compound  case  functional  remark  result
La-doped polar orthorhombic (Pca2_1) HfO2 with La on 6.25% of cation sites, compensating vacancies on 1.56% and uncompensated vacancies on 3.12% of the O sites  fully relaxed, single Hf30La2O61 SQS  DFT-PBEsol  not checked against measurements; the gap is narrow, which makes responses unsure  B_VRH 198 GPa; G_VRH 98 GPa
near-interfacial oxygen vacancy in the Si4O5N2/Si(001) system  1.9 Å into the amorphous Si4O5N2 from interface 1, total charge 0, reaction: among the atoms of Si-Si + H2O, a step that breaks Si-Si and O-H and forms Si-H and Si-H  HSE06 + transition-state theory with a kT/h prefactor  one path at one site in one model; a more direct path may be much lower; not checked against measurements  log10 of the ZPE-corrected forward rate constant in s⁻¹ at 125 °C 2.4; log10 of the ZPE-corrected forward rate constant in s⁻¹ at 400 °C 6.9; decadic logarithm of the ZPVE-corrected rate constant of the reverse reaction in s⁻¹ at 125 °C 5.1; decadic logarithm of the ZPVE-corrected rate constant of the reverse reaction in s⁻¹ at 400 °C 8.5
amorphous SiO2 with 4.1 OH per nm²  MoCl5 adsorbed, 1.45 nm² cell, gas at 10 Pa  transition-state theory on optB88-vdW//r2SCAN+rVV10  not checked against measurements; one patch of a glass that a learned potential made; the slab has a lower form  log₁₀ of the equilibrium fractional surface coverage of the undissociated molecule at 250 °C, reactions excluded -3.2
a-InGaZnO4 at a low density of 4.75 g/cm³  Ga atom (neighbours O at 1.82, 1.84, 1.86 and 1.86 Å; nearest metal In at 2.95 Å; 3.3 Å from the defect) at an O vacancy holding one H (charge 0; as H on metal; the missing O was bonded to 2 In and 1 Ga; nearest metals Ga at 1.6 Å, In at 2.3 Å, In at 3.2 Å, Ga at 3.3 Å and In at 3.6 Å)  LAK on r2SCAN geometries  not checked against measurements; a learned potential made the glass; the isotropic part lacks core polarization; this form is never the stable one in HSE06  Fermi contact term of the ⁶⁹Ga nucleus 75.8 MHz; principal ⁶⁹Ga hyperfine coupling constant of smallest magnitude 70.5 MHz; intermediate-magnitude principal value of the ⁶⁹Ga hyperfine tensor 70.9 MHz; largest-magnitude ⁶⁹Ga A-tensor principal component 85.9 MHz
B at the coincidence interface of Ru(0001) with Al-terminated α-Al2O3(0001)  solute coverage 1 atom per 0.76 nm², 3:1 coincidence cell, 30° rotation, Al2O3 strained -1.6% and -1.6%  DFT-r2SCAN  not checked against measurements; an idealized interface, with no sites tried inside the Al2O3; the cell's two interfaces act on each other across the thin layer; a lower structure may exist  free-surface segregation energy (interstitial, bulk Ru reference, solute on the Ru fracture face, negative = binding) -1.21 eV
aqueous cleavage of the Si-Si bond of Si(OSiH3)2(SiH3)-SiH3 (a cluster model of silicon under its native oxide) by water  direct pathway with no adduct intermediate, in pure water, 3 extra water molecules treated explicitly  ωB97M-V/SMD//B3LYP-D4  this method missed its lab check  gas-phase electronic component of the free-energy barrier at 25 °C 128.1 kJ mol⁻¹; continuum solvation contribution to ΔG‡ at 25 °C -83.9 kJ mol⁻¹; ΔZPVE term in ΔG‡ (25 °C) -3.4 kJ mol⁻¹; finite-temperature enthalpy correction to the Gibbs free energy barrier (without ZPVE) at 25 °C -1.9 kJ mol⁻¹; entropic contribution (−TΔS‡) to the Gibbs free energy of activation at 25 °C 50.9 kJ mol⁻¹
freestanding (110)-oriented cubic fluorite CeO2 (Fm-3m) film 8 cation layers thick  2 O replaced by NH on each surface per 42 Å² cell  r2SCAN+rVV10  not checked against measurements; sensitive to the arrangement of H; the k-mesh can miss a band edge  two-surface average ionization energy (IE) 4.51 eV; average electron affinity (EA) of the top and bottom surfaces 3.30 eV; calculated band-gap energy (counting any surface states) 1.21 eV
Pt(110) + 1.1 Cl/nm² (adsorbed on the bare surface)  removal of one surface atom as Pt(g), surface area of 0.87 nm² per cell  r2SCAN+rVV10  not checked against measurements; an upper bound; its electronic state is in doubt; r2SCAN+rVV10's magnetism here may be an artefact  E_removal (easiest site found, any ligands from the surface) 6.06 eV
gas-phase dissociative ionization e⁻ + HfCp(NMe2)3 → HfCp(NMe2)2 + NMe2⁺ + 2 e⁻  -  B2GP-PLYP-D3(BJ)//ωB97X-D3(BJ)  not checked against measurements; a ground state's spin is unsure; the ion is taken intact, though it has a lower isomer  thermodynamic energy threshold E_thr at 0 K 12.80 eV
bare (111)-oriented copper surface  surface Cu atom (bonded to 9 Cu, and to 2 Al of the adsorbate; 0.1 Å above the adsorbate-free surface's top heavy atom) beside reacted Al2Cl6 (split into Al2Cl5 (on Cu) and Cl (on Cu)), at a coverage of 1.14/nm²  RPBE ΔSCF on r2SCAN+rVV10 geometries  its lab check passed, but had no case like this; other products may be lower  BE(Cu 2p3/2) relative to the Fermi edge with single-line experimental calibration 933.21 eV; binding energy offset of the copper 2p3/2 photoemission peak from the substrate's own peak 0.40 eV
amorphous HfO2 surface with OH at an areal density of 6.7 nm⁻²  surface Hf atom (bonded to 6 O, and to N of the adsorbate; 3.3 Å below the adsorbate-free surface's top heavy atom) beside intact adsorbed N2O, at a coverage of 0.84/nm²  r2SCAN ΔSCF on r2SCAN+rVV10 geometries  its lab check passed, but had no case like this; one small patch, and a learned potential made the glass; its calibration, in a metal, may not carry over; less sure for a transition metal in a compound  BE(Hf 4f7/2) relative to E_vac of the surface prior to adsorption (single-line experimental calibration) 20.85 eV
gas-phase reaction Ta(iBu)Cl4 → TaHCl4 + Me2C=CH2  -  transition-state theory on ωB97M(2)//PBE0-D3(BJ)  not checked against measurements; the saddle lies below the separated products  base-10 logarithm of the high-pressure limiting rate constant (in s⁻¹) at 200 °C 3.4; base-10 logarithm of the high-pressure limiting rate constant (in s⁻¹) at 300 °C 5.1; base-10 logarithm of the high-pressure limiting rate constant (in s⁻¹) at 400 °C 6.3